We ran SOGGA on MgMn₂NAs (Cmcm) (remark: doubtful: it includes the strain energy of another functional's geometry) and found that its enthalpy of formation is -0.4 eV/atom.